TiSi3 (space group I4/mmm) was studied in r²SCAN, where its volume equals 13.8 Å³/atom.
Within r²SCAN+U, Ni2Fe3GaO8 (space group R3m) is found to have a volume of 10.6 Å³/atom.
Fe2NiSb2 (space group P-6m2, no. 187) was studied in r²SCAN, where its volume equals 16.6 Å³/atom.
Within HSE, BaSr2Tc2O7 (space group I4/mmm) is found to have a volume of 13.6 Å³/atom.
ordered Sc0.5Al0.5NbN2 (space group P-3m1, no. 164) was studied in r²SCAN, where its volume equals 10.1 Å³/atom.
Within r²SCAN+rVV10, K4FeTe3 (space group P213) is found to have a volume of 37.7 Å³/atom.
Within r²SCAN+rVV10, BaWC2 (space group Cm, no. 8) is found to have a volume of 19.2 Å³/atom.
Hf2Mn4Zn3C3 (space group Cmcm, no. 63) was studied in GGA-PBEsol, where its volume equals 11.5 Å³/atom.